r2SCAN+rVV10 predicts that CuZn2AlTe4 (space group I-4) (temperature: 300) has a lattice thermal conductivity κL in the c direction at room temperature from the phonon BTE with the r2SCAN functional of 12.28 W/m-K.